Calculated properties

crystal, space group, system, theory, largest lasting moment of a d shell in the paramagnet [μB], largest instantaneous moment of a d shell [μB], mass enhancement of the quasiparticles
Fe3Ge, "Pm-3m, no. 221", uniaxial strain ∥ [111]: -3%, PBEsol+DMFT, 1.696, 2.278, 4.578